Simulation summary

Calculations on Ti4AuAsP2 in P-6m2, hexagonal with MACE-MPA-0 (machine-learned potential) yield a bulk modulus of 107 GPa.
Calculations on Rb2CdPb in Cmcm, orthorhombic with PET-MAD-S 1.6 (machine-learned potential) yield a bulk modulus of 11 GPa.
Calculations on Ni2CuGa in P4/mmm, tetragonal (on the lattice of Ni2CuSn) with PET-OMat-S (machine-learned potential) yield a bulk modulus of 81 GPa.
Calculations on InBi2Se4 in R-3m with GFN1-xTB (tight binding) yield a bulk modulus of 51 GPa.
With GGA-PBEsol, we obtain for Ta2MoFe in Fm-3m, cubic a bulk modulus of 249 GPa.
With GGA-PBEsol, we obtain for K3TeO3F3 in R3 a bulk modulus of 34 GPa.
With HSEsol+SOC, we obtain for Cd3MgO in Pm-3m a bulk modulus of 69 GPa.
With GGA-PBEsol, we obtain for V5CuCo4 in P4/mmm, tetragonal a bulk modulus of 230 GPa.
Calculations on NbCrMo4 in Cmmm, orthorhombic with GGA-PBEsol yield a bulk modulus of 257 GPa.
Calculations on CsK3S2 in P-4m2, tetragonal with vdW-DF-C09 yield a bulk modulus of 21 GPa.
Calculations on Na5AgAs2 in R-3m with PET-OMat-S+D3(BJ) (machine-learned potential) yield a bulk modulus of 30 GPa.
Calculations on RePt3 in P6_3/mmc, hexagonal with HSE06 yield a bulk modulus of 315 GPa.
Calculations on cubic Sc3In with r²SCAN yield a bulk modulus of 64 GPa.
Calculations on Mg5PrY2 in I4/mmm, tetragonal with SevenNet-0 (machine-learned potential) yield a bulk modulus of 41 GPa.
Calculations on MgCd5Se2Te4 in P3m1, trigonal with GAM yield a bulk modulus of 32 GPa.
Calculations on TiNi3 in I4/mmm, tetragonal with MEAM (force field) yield a bulk modulus of 155 GPa.
Calculations on BAl4N2P3 in I-4m2, tetragonal with MACE-MPA-0 (machine-learned potential) yield a bulk modulus of 119 GPa.
With PET-OMat-S (machine-learned potential), we obtain for Mo6W5Ru in Immm, orthorhombic a bulk modulus of 267 GPa.
Calculations on Zr2Ag2Tl3Sn in Fmmm with GGA-PBEsol yield a bulk modulus of 96 GPa.
With PET-OMat-S (machine-learned potential), we obtain for Ti2Au2AlTl in P-4m2 a bulk modulus of 103 GPa.
Calculations on Pt3Se2 in R32, rhombohedral with GGA-PBEsol yield a bulk modulus of 139 GPa.
Calculations on AgInP2SeS5 in P1, triclinic with PET-MAD-S 1.6+D3(BJ) (machine-learned potential) yield a bulk modulus of 29 GPa.
With GGA-PBEsol, we obtain for TaVW2 in Fm-3m, cubic a bulk modulus of 262 GPa.
Calculations on PuSn3 in Pm-3m, cubic with LDA (remark: not the ground state) yield a bulk modulus of 77 GPa.
With PET-MAD-S 1.6 (machine-learned potential), we obtain for Ti2NbB4 in Immm, orthorhombic a bulk modulus of 206 GPa.
With GGA-PBEsol, we obtain for Sc5SeO4 in R-3m a bulk modulus of 159 GPa.
Calculations on Zr4Ta4SiGe3 in Pm, monoclinic with r²SCAN yield a bulk modulus of 166 GPa.
Calculations on Ta8Re in I4/mmm, tetragonal with PET-OMat-S (machine-learned potential) yield a bulk modulus of 202 GPa.
With PET-OMat-S (machine-learned potential), we obtain for FeNbO3 in R-3c a bulk modulus of 181 GPa.
With r²SCAN, we obtain for CdHg3S4 in R3m, rhombohedral a bulk modulus of 59 GPa.
With MACE-MPA-0 (machine-learned potential), we obtain for Ti2IrGe2 in P4/mbm, tetragonal a bulk modulus of 182 GPa.
With PET-OMat-S (machine-learned potential), we obtain for NbMoRuCo in F-43m, cubic a bulk modulus of 193 GPa.